Calculations on hexagonal MgPd2Zn3 (space group P6/mmm) with LDA yield an electronic density of states near the Fermi level (within about 0.2 eV) of 0.305 states/eV per atom. Calculations on orthorhombic ReRh2 (space group Cmcm) (ε_biax = +2% in the (010) plane) with BEEF-vdW yield an electronic density of states near the Fermi level (within about 0.2 eV) of 0.737 states/eV per atom, an elastic strain energy of 19.52 meV per atom and an average of the two in-plane principal stresses (tension taken as positive) of 10.76 GPa. Calculations on W2Nb (space group Cmcm) (+2.4% biaxial strain in the (100) plane, other dimensions held) with HISS+SOC yield an electronic density of states near the Fermi level (within about 0.2 eV) of 0.371 states/eV per atom, an elastic strain energy of 35.37 meV per atom and an average of the two in-plane principal stresses (tension taken as positive) of 13.74 GPa. With mBEEF, we obtain for hexagonal W2AlC (space group P6_3/mmc) an electronic density of states near the Fermi level (within about 0.2 eV) of 0.580 states/eV per atom. With HSE12s, we obtain for cubic MgLaCu2 (space group Fm-3m) (under biaxial strain of +3.6% in the (111) plane, other dimensions fixed) an electronic density of states near the Fermi level (within about 0.2 eV) of 0.801 states/eV per atom, a ⟨vF⟩ of 4.217 10⁵ m/s and an average of the two in-plane principal stresses (tension taken as positive) of 3.241 GPa. With PBEsol, we obtain for beta-niobium monohydride an electronic density of states near the Fermi level (within about 0.2 eV) of 0.283 states/eV per atom, a ⟨vF⟩ of 6.293 10⁵ m/s, an isotropic shear modulus μ (Hill approximation) of 70.30 GPa, a Hill Young's modulus EH of 188.4 GPa, a Poisson's ratio (Hill) of 0.340 and a longitudinal wave speed cL in a polycrystal of 6.130 km/s. With WC, we obtain for cubic ScPtPdIn (space group F-43m) an electronic density of states near the Fermi level (within about 0.2 eV) of 0.480 states/eV per atom and a ⟨vF⟩ of 6.635 10⁵ m/s. With vdW-DF3-opt2, we obtain for Au3Ag (space group I4/mmm) an electronic density of states near the Fermi level (within about 0.2 eV) of 0.277 states/eV per atom and a ⟨vF⟩ of 12.14 10⁵ m/s. With LDA, we obtain for orthorhombic TiMo7 (space group Cmmm) an electronic density of states near the Fermi level (within about 0.2 eV) of 0.516 states/eV per atom. With HSE06, we obtain for Mn6N (space group P-31m) (-1.6% biaxial strain in the (0001) plane) an electronic density of states near the Fermi level (within about 0.2 eV) of 0.612 states/eV per atom, an elastic strain energy of 7.329 meV per atom and an average of the two in-plane principal stresses (tension taken as positive) of -8.415 GPa. Calculations on LaSc3S4 (space group Pm-3m) (+0.75% biaxial strain in the (001) plane) with SCAN+rVV10 yield an electronic density of states near the Fermi level (within about 0.2 eV) of 0.565 states/eV per atom, an elastic strain energy of 1.328 meV per atom and an average of the two in-plane principal stresses (tension taken as positive) of 1.745 GPa. Calculations on rhombohedral BaCrF6 (space group R-3m) (ε_biax = -1% in the (0001) plane) with r2SCAN (remark: doubtful: the run may have ended in a false, metastable or unconverged electronic or spin state) yield an electronic density of states near the Fermi level (within about 0.2 eV) of 0.628 states/eV per atom and a spin polarization ratio near the Fermi energy of 100 %. Calculations on Mn2PtGe (space group P4/mmm) with HSE06 yield an electronic density of states near the Fermi level (within about 0.2 eV) of 0.312 states/eV per atom, a spin polarization ratio near the Fermi energy of -4.92 % and a largest single-site spin moment (m_max) of 4.332 μ_B. Calculations on CaAuInGa (space group C2/m) (at 4.5 GPa) with HSE12 yield an electronic density of states near the Fermi level (within about 0.2 eV) of 0.219 states/eV per atom. Calculations on tetragonal SrMg2InSn (space group I4mm) with SCAN yield an electronic density of states near the Fermi level (within about 0.2 eV) of 0.249 states/eV per atom. Calculations on CaPd2AgZn2 (space group P-3m1) with LDA yield an electronic density of states near the Fermi level (within about 0.2 eV) of 0.395 states/eV per atom.